Nb-doped InGaZnO₄ (R3m, 11.1% of In sites substituted, 1.4×10²¹ cm⁻³), crystal with separate Ga and Zn layers, neutral dopants in a periodic supercell, undoped r2SCAN lattice parameters, Cs site symmetry, without SOC by TASK on r2SCAN geometries (remark: not checked against measurements; another form is close in energy, and other methods may prefer it; dopant states pin the Fermi level, so the carrier count is an estimate) -> VBM energy of the doped crystal relative to the pristine VBM, after alignment at the host cores 0.018 eV, unfolded spectral weight of the valence band maximum 99 %, Nb contribution to the valence band maximum 0.0 %, Ev(minority spin) − Ev(majority spin) 0.001 eV, CBM energy of the doped crystal relative to the pristine CBM, after alignment at the host cores 0.003 eV, CBM spectral weight 74 %
GaAs (F-43m) with Zn on 6.25% of the Ga sites (1.4×10²¹ cm⁻³), periodic array of neutral dopants, at the undoped r2SCAN lattice, no spin-orbit coupling by r2SCAN (remark: not checked against measurements) -> VBM energy of the doped crystal relative to the pristine VBM, after alignment at the host cores 0.127 eV, unfolded spectral weight of the valence band maximum 97 %, Zn contribution to the valence band maximum 3.1 %, CBM energy of the doped crystal relative to the pristine CBM, after alignment at the host cores 0.129 eV, CBM spectral weight 97 %, atom-projected weight of Zn at the conduction band edge EC 1.6 %
As-substituted 2H-MoS₂ (P63/mmc, 6.25% of the S sublattice, 2.3×10²¹ dopants/cm³), bulk layered material, ordered neutral dopants, lattice constants fixed at pristine r2SCAN+rVV10 values, SOC neglected by LAK on r2SCAN+rVV10 geometries (remark: not checked against measurements) -> VBM energy of the doped crystal relative to the pristine VBM, after alignment at the host cores 0.238 eV, unfolded spectral weight of the valence band maximum 90 %, As contribution to the valence band maximum 7.1 %, CBM energy of the doped crystal relative to the pristine CBM, after alignment at the host cores 0.043 eV, CBM spectral weight 92 %, atom-projected weight of As at the conduction band edge EC 0.6 %
2H-MoSe2 (P63/mmc) with As on 6.25% of the Se sites (2.0×10²¹ cm⁻³), bulk layered crystal, periodic array of neutral dopants, at the undoped r2SCAN+rVV10 lattice, no spin-orbit coupling by TASK on r2SCAN+rVV10 geometries (remark: not checked against measurements) -> VBM energy of the doped crystal relative to the pristine VBM, after alignment at the host cores 0.292 eV, unfolded spectral weight of the valence band maximum 80 %, As contribution to the valence band maximum 11 %, CBM energy of the doped crystal relative to the pristine CBM, after alignment at the host cores 0.054 eV, CBM spectral weight 93 %, atom-projected weight of As at the conduction band edge EC 0.5 %
R3m InGaZnO₄ with Sn substituted for 4% of the Ga atoms (4.9×10²⁰ cm⁻³), Ga and Zn ordered into separate layers, periodic impurities in the neutral charge state, lattice vectors from r2SCAN before doping, SOC off by TASK on r2SCAN geometries (remark: not checked against measurements) -> VBM energy of the doped crystal relative to the pristine VBM, after alignment at the host cores -0.018 eV, unfolded spectral weight of the valence band maximum 98 %, Sn contribution to the valence band maximum 0.0 %, CBM energy of the doped crystal relative to the pristine CBM, after alignment at the host cores -0.121 eV, CBM spectral weight 97 %, atom-projected weight of Sn at the conduction band edge EC 3.3 %
β-Ga2O3 (C2/m) with Hf on 2.5% of the Ga sites (9.5×10²⁰ cm⁻³), periodic array of neutral dopants, site beside 6 O, at the undoped r2SCAN lattice, no spin-orbit coupling by TASK on r2SCAN geometries (remark: not checked against measurements) -> VBM energy of the doped crystal relative to the pristine VBM, after alignment at the host cores -0.041 eV, unfolded spectral weight of the valence band maximum 96 %, Hf contribution to the valence band maximum 0.0 %, CBM energy of the doped crystal relative to the pristine CBM, after alignment at the host cores 0.003 eV, CBM spectral weight 98 %, atom-projected weight of Hf at the conduction band edge EC 0.6 %
bulk InAs (F-43m) in which 3.7% of the indium sites are occupied by beryllium (impurity density 6.6×10²⁰ cm⁻³), periodically arranged neutral impurities, cell dimensions from r2SCAN+rVV10 for the undoped crystal, no spin-orbit interaction by TASK on r2SCAN geometries (remark: not checked against measurements) -> VBM energy of the doped crystal relative to the pristine VBM, after alignment at the host cores 0.033 eV, unfolded spectral weight of the valence band maximum 98 %, Be contribution to the valence band maximum 0.2 %, CBM energy of the doped crystal relative to the pristine CBM, after alignment at the host cores 0.078 eV, CBM spectral weight 99 %, atom-projected weight of Be at the conduction band edge EC 1.2 %
4H-SiC (space group P6₃mc) in which Ga replaces 2.08% of the Si atoms (1.0×10²¹ cm⁻³), neutral dopant in a periodic supercell, hexagonal site with 4 C neighbors, undoped r2SCAN lattice parameters, 3m site symmetry, without SOC by r2SCAN (remark: not checked against measurements; another form is close in energy, and other methods may prefer it) -> VBM energy of the doped crystal relative to the pristine VBM, after alignment at the host cores 0.090 eV, unfolded spectral weight of the valence band maximum 91 %, Ga contribution to the valence band maximum 2.9 %, CBM energy of the doped crystal relative to the pristine CBM, after alignment at the host cores 0.080 eV, CBM spectral weight 99 %, atom-projected weight of Ga at the conduction band edge EC 0.7 %
bulk SiGe (F-43m) in which 3.12% of the silicon sites are occupied by aluminum (impurity density 7.3×10²⁰ cm⁻³), ordered alloy, periodically repeated neutral dopants, lattice constants fixed at the undoped r2SCAN values, no SOC by HSE06 on r2SCAN geometries (remark: not checked against measurements) -> VBM energy of the doped crystal relative to the pristine VBM, after alignment at the host cores 0.122 eV, unfolded spectral weight of the valence band maximum 97 %, Al contribution to the valence band maximum 1.9 %, CBM energy of the doped crystal relative to the pristine CBM, after alignment at the host cores 0.048 eV, CBM spectral weight 99 %, atom-projected weight of Al at the conduction band edge EC 0.7 %
GaAs (F-43m) with C on 3.7% of the Ga sites (8.1×10²⁰ cm⁻³), periodic array of neutral dopants, at the undoped r2SCAN lattice, no spin-orbit coupling by TASK on r2SCAN geometries (remark: not checked against measurements) -> VBM energy of the doped crystal relative to the pristine VBM, after alignment at the host cores -0.019 eV, unfolded spectral weight of the valence band maximum 97 %, C contribution to the valence band maximum 0.4 %
Sb-doped Ge (Fd-3m, 8.1×10²⁰ cm⁻³, 1.85 at.% substitutional Sb), periodic dopants in the neutral charge state, undoped r2SCAN lattice vectors, spin-orbit effects omitted, bottom of the conduction band taken at L by HSE06 on r2SCAN geometries (remark: not checked against measurements) -> VBM energy of the doped crystal relative to the pristine VBM, after alignment at the host cores -0.070 eV, unfolded spectral weight of the valence band maximum 99 %, Sb contribution to the valence band maximum 2.7 %, CBM energy of the doped crystal relative to the pristine CBM, after alignment at the host cores -0.098 eV, CBM spectral weight 99 %, atom-projected weight of Sb at the conduction band edge EC 3.5 %
Sn-doped Ge (Fd-3m, 8.1×10²⁰ cm⁻³, 1.85 at.% substitutional Sn), periodic dopants in the neutral charge state, undoped r2SCAN lattice vectors, spin-orbit effects omitted, bottom of the conduction band taken at L by r2SCAN (remark: not checked against measurements) -> VBM energy of the doped crystal relative to the pristine VBM, after alignment at the host cores 0.031 eV, unfolded spectral weight of the valence band maximum 99 %, Sn contribution to the valence band maximum 3.2 %, CBM energy of the doped crystal relative to the pristine CBM, after alignment at the host cores 0.023 eV, CBM spectral weight 98 %, atom-projected weight of Sn at the conduction band edge EC 1.1 %
GaN (P63mc) with Mg on 2.08% of the Ga sites (9.2×10²⁰ cm⁻³), periodic array of neutral dopants, at the undoped r2SCAN lattice, no spin-orbit coupling by HSE06 on r2SCAN geometries (remark: not checked against measurements) -> VBM energy of the doped crystal relative to the pristine VBM, after alignment at the host cores 0.098 eV, unfolded spectral weight of the valence band maximum 97 %, Mg contribution to the valence band maximum 0.3 %, CBM energy of the doped crystal relative to the pristine CBM, after alignment at the host cores 0.076 eV, CBM spectral weight 99 %, atom-projected weight of Mg at the conduction band edge EC 0.2 %
InGaZnO4 (R3m) with Sb on 25% of the In sites (3.1×10²¹ cm⁻³), crystal with Ga and Zn in separate layers, periodic array of neutral dopants, at the undoped r2SCAN lattice, no spin-orbit coupling by TASK on r2SCAN geometries (remark: not checked against measurements) -> VBM energy of the doped crystal relative to the pristine VBM, after alignment at the host cores -0.009 eV, unfolded spectral weight of the valence band maximum 99 %, Sb contribution to the valence band maximum 0.1 %
ZnO (space group P63mc) doped with 1.2×10²¹ cm⁻³ Lu (2.78% of the Zn sublattice), periodic dopants in charge state q = 0, undoped lattice parameters from r2SCAN, w/o SOC by HSE06 on r2SCAN geometries (remark: not checked against measurements) -> VBM energy of the doped crystal relative to the pristine VBM, after alignment at the host cores -0.030 eV, unfolded spectral weight of the valence band maximum 90 %, Lu contribution to the valence band maximum 0.1 %, CBM energy of the doped crystal relative to the pristine CBM, after alignment at the host cores -0.122 eV, CBM spectral weight 99 %, atom-projected weight of Lu at the conduction band edge EC 2.0 %
GaN (space group P63mc) with 1.39% Be occupancy of the Ga sites (6.1×10²⁰ Be atoms per cm³), periodic dopants in charge state q = 0, undoped lattice parameters from r2SCAN, w/o SOC by TASK on r2SCAN geometries (remark: not checked against measurements) -> VBM energy of the doped crystal relative to the pristine VBM, after alignment at the host cores 0.053 eV, unfolded spectral weight of the valence band maximum 93 %, Be contribution to the valence band maximum 0.3 %, CBM energy of the doped crystal relative to the pristine CBM, after alignment at the host cores 0.042 eV, CBM spectral weight 100 %, atom-projected weight of Be at the conduction band edge EC 0.2 %
SiGe (F-43m) with Bi on 6.25% of the Ge sites (1.5×10²¹ cm⁻³), ordered alloy, periodic array of neutral dopants, at the undoped r2SCAN lattice, no spin-orbit coupling by r2SCAN (remark: not checked against measurements) -> VBM energy of the doped crystal relative to the pristine VBM, after alignment at the host cores -0.051 eV, unfolded spectral weight of the valence band maximum 98 %, Bi contribution to the valence band maximum 5.1 %, CBM energy of the doped crystal relative to the pristine CBM, after alignment at the host cores -0.150 eV, CBM spectral weight 87 %, atom-projected weight of Bi at the conduction band edge EC 9.1 %
Ge (Fd-3m) with N on 3.12% of the Ge sites (1.4×10²¹ cm⁻³), periodic array of neutral dopants, at the undoped r2SCAN lattice, no spin-orbit coupling, conduction band edge taken at L by LAK on r2SCAN geometries (remark: not checked against measurements) -> VBM energy of the doped crystal relative to the pristine VBM, after alignment at the host cores -0.134 eV, unfolded spectral weight of the valence band maximum 86 %, N contribution to the valence band maximum 3.2 %
4H-SiC (space group P6₃mc) in which N replaces 2.08% of the C atoms (1.0×10²¹ cm⁻³), r2SCAN cell dimensions of the dopant-free crystal, periodic neutral dopants, k site 4-fold coordinated by Si, local point group 3m, spin-orbit effects excluded by r2SCAN (remark: not checked against measurements; another form is close in energy, and other methods may prefer it) -> VBM energy of the doped crystal relative to the pristine VBM, after alignment at the host cores -0.044 eV, unfolded spectral weight of the valence band maximum 98 %, N contribution to the valence band maximum 0.7 %, CBM energy of the doped crystal relative to the pristine CBM, after alignment at the host cores -0.086 eV, CBM spectral weight 99 %, atom-projected weight of N at the conduction band edge EC 2.0 %
bulk InAs (F-43m) in which 3.12% of the arsenic sites are occupied by sulfur (impurity density 5.6×10²⁰ cm⁻³), periodically arranged neutral impurities, cell dimensions from r2SCAN+rVV10 for the undoped crystal, no spin-orbit interaction by LAK on r2SCAN geometries (remark: not checked against measurements) -> VBM energy of the doped crystal relative to the pristine VBM, after alignment at the host cores -0.068 eV, unfolded spectral weight of the valence band maximum 97 %, S contribution to the valence band maximum 1.1 %, CBM energy of the doped crystal relative to the pristine CBM, after alignment at the host cores -0.109 eV, CBM spectral weight 97 %, atom-projected weight of S at the conduction band edge EC 1.6 %
Sn-doped Si₃Ge (P-4m2, 3.12% of Ge sites substituted, 3.8×10²⁰ cm⁻³), ordered alloy, periodically repeated neutral dopants, lattice constants fixed at the undoped r2SCAN values, no SOC by HSE06 on r2SCAN geometries (remark: not checked against measurements) -> VBM energy of the doped crystal relative to the pristine VBM, after alignment at the host cores 0.016 eV, unfolded spectral weight of the valence band maximum 99 %, Sn contribution to the valence band maximum 2.1 %, CBM energy of the doped crystal relative to the pristine CBM, after alignment at the host cores -0.005 eV, CBM spectral weight 100 %, atom-projected weight of Sn at the conduction band edge EC 1.5 %
Ti-doped InGaZnO₄ (R3m, 25% of In sites substituted, 3.1×10²¹ cm⁻³), Ga and Zn ordered into separate layers, periodic impurities in the neutral charge state, lattice vectors from r2SCAN before doping, SOC off by LAK on r2SCAN geometries (remark: not checked against measurements; dopant states pin the Fermi level, so the carrier count is an estimate) -> VBM energy of the doped crystal relative to the pristine VBM, after alignment at the host cores 0.017 eV, unfolded spectral weight of the valence band maximum 98 %, Ti contribution to the valence band maximum 0.1 %, Ev(minority spin) − Ev(majority spin) 0.000 eV, CBM energy of the doped crystal relative to the pristine CBM, after alignment at the host cores 0.233 eV, CBM spectral weight 88 %
F-substituted β-Ga₂O₃ (C2/m, F on O sites, F/(F+O) = 5.56 at.%, 3.2×10²¹ cm⁻³), neutral dopants periodically arranged on Cs sites adjoining 3 Ga (including 1 tetrahedral), undoped lattice constants from r2SCAN, SOC omitted by r2SCAN (remark: not checked against measurements; another form is close in energy, and other methods may prefer it) -> VBM energy of the doped crystal relative to the pristine VBM, after alignment at the host cores -0.105 eV, unfolded spectral weight of the valence band maximum 87 %, F contribution to the valence band maximum 0.4 %, CBM energy of the doped crystal relative to the pristine CBM, after alignment at the host cores -0.267 eV, CBM spectral weight 98 %, atom-projected weight of F at the conduction band edge EC 1.7 %
bulk GaAs (F-43m) in which 3.7% of the arsenic sites are occupied by germanium (impurity density 8.1×10²⁰ cm⁻³), periodic dopants in charge state q = 0, undoped lattice parameters from r2SCAN, w/o SOC by HSE06 on r2SCAN geometries (remark: not checked against measurements) -> VBM energy of the doped crystal relative to the pristine VBM, after alignment at the host cores 0.196 eV, unfolded spectral weight of the valence band maximum 90 %, Ge contribution to the valence band maximum 8.8 %, CBM energy of the doped crystal relative to the pristine CBM, after alignment at the host cores 0.075 eV, CBM spectral weight 96 %, atom-projected weight of Ge at the conduction band edge EC 0.8 %
SiGe (F-43m) with Tl on 3.12% of the Ge sites (7.3×10²⁰ cm⁻³), ordered alloy, periodic array of neutral dopants, at the undoped r2SCAN lattice, no spin-orbit coupling by r2SCAN (remark: not checked against measurements) -> VBM energy of the doped crystal relative to the pristine VBM, after alignment at the host cores 0.191 eV, unfolded spectral weight of the valence band maximum 87 %, Tl contribution to the valence band maximum 6.7 %, CBM energy of the doped crystal relative to the pristine CBM, after alignment at the host cores 0.055 eV, CBM spectral weight 98 %, atom-projected weight of Tl at the conduction band edge EC 1.2 %
Ge-doped Si (Fd-3m, 7.7×10²⁰ cm⁻³, 1.56 at.% substitutional Ge), periodic dopants in charge state q = 0, undoped lattice parameters from r2SCAN, w/o SOC by LAK on r2SCAN geometries (remark: not checked against measurements) -> VBM energy of the doped crystal relative to the pristine VBM, after alignment at the host cores 0.010 eV, unfolded spectral weight of the valence band maximum 100 %, Ge contribution to the valence band maximum 2.5 %, CBM energy of the doped crystal relative to the pristine CBM, after alignment at the host cores 0.003 eV, CBM spectral weight 99 %, atom-projected weight of Ge at the conduction band edge EC 1.9 %
2H-WSe2 (P63/mmc) with Ta on 3.12% of the W sites (5.0×10²⁰ cm⁻³), bulk layered crystal, periodic array of neutral dopants, at the undoped r2SCAN+rVV10 lattice, no spin-orbit coupling by TASK on r2SCAN+rVV10 geometries (remark: not checked against measurements) -> VBM energy of the doped crystal relative to the pristine VBM, after alignment at the host cores 0.065 eV, unfolded spectral weight of the valence band maximum 96 %, Ta contribution to the valence band maximum 3.3 %, CBM energy of the doped crystal relative to the pristine CBM, after alignment at the host cores 0.025 eV, CBM spectral weight 98 %, atom-projected weight of Ta at the conduction band edge EC 0.6 %
R3m InGaZnO₄ with Ca substituted for 6.25% of the Zn atoms (7.7×10²⁰ cm⁻³), Ga and Zn ordered into separate layers, periodic impurities in the neutral charge state, lattice vectors from r2SCAN before doping, SOC off by r2SCAN (remark: not checked against measurements) -> VBM energy of the doped crystal relative to the pristine VBM, after alignment at the host cores -0.040 eV, unfolded spectral weight of the valence band maximum 93 %, Ca contribution to the valence band maximum 0.3 %, CBM energy of the doped crystal relative to the pristine CBM, after alignment at the host cores 0.045 eV, CBM spectral weight 98 %, atom-projected weight of Ca at the conduction band edge EC 0.2 %
3C-SiC (F-43m) with P on 6.25% of the Si sites (3.0×10²¹ cm⁻³), periodic array of neutral dopants, at the undoped r2SCAN lattice, no spin-orbit coupling by LAK on r2SCAN geometries (remark: not checked against measurements) -> VBM energy of the doped crystal relative to the pristine VBM, after alignment at the host cores -0.099 eV, unfolded spectral weight of the valence band maximum 98 %, P contribution to the valence band maximum 1.7 %, CBM energy of the doped crystal relative to the pristine CBM, after alignment at the host cores -0.171 eV, CBM spectral weight 99 %, atom-projected weight of P at the conduction band edge EC 8.4 %
N-doped 3C-SiC (F-43m, 4.5×10²⁰ cm⁻³, 0.926% of Si sites substituted), neutral dopants in a periodic supercell, lattice constants fixed at the undoped r2SCAN values, 3m site symmetry, without SOC by LAK on r2SCAN geometries (remark: not checked against measurements) -> VBM energy of the doped crystal relative to the pristine VBM, after alignment at the host cores 0.004 eV, unfolded spectral weight of the valence band maximum 87 %, N contribution to the valence band maximum 1.0 %, Ev(minority spin) − Ev(majority spin) -0.071 eV, CBM energy of the doped crystal relative to the pristine CBM, after alignment at the host cores 0.031 eV, CBM spectral weight 95 %
InAs (F-43m) with Si on 6.25% of the As sites (1.1×10²¹ cm⁻³), periodic array of neutral dopants, at the undoped r2SCAN+rVV10 lattice, no spin-orbit coupling by LAK on r2SCAN geometries (remark: not checked against measurements) -> VBM energy of the doped crystal relative to the pristine VBM, after alignment at the host cores 0.165 eV, unfolded spectral weight of the valence band maximum 94 %, Si contribution to the valence band maximum 6.7 %, CBM energy of the doped crystal relative to the pristine CBM, after alignment at the host cores 0.186 eV, CBM spectral weight 98 %, atom-projected weight of Si at the conduction band edge EC 2.4 %
2H-MoSe2 (P63/mmc) with Ta on 2% of the Mo sites (3.2×10²⁰ cm⁻³), bulk layered crystal, periodic array of neutral dopants, at the undoped r2SCAN+rVV10 lattice, no spin-orbit coupling by TASK on r2SCAN+rVV10 geometries (remark: not checked against measurements) -> VBM energy of the doped crystal relative to the pristine VBM, after alignment at the host cores 0.044 eV, unfolded spectral weight of the valence band maximum 96 %, Ta contribution to the valence band maximum 2.0 %, CBM energy of the doped crystal relative to the pristine CBM, after alignment at the host cores 0.016 eV, CBM spectral weight 98 %, atom-projected weight of Ta at the conduction band edge EC 0.2 %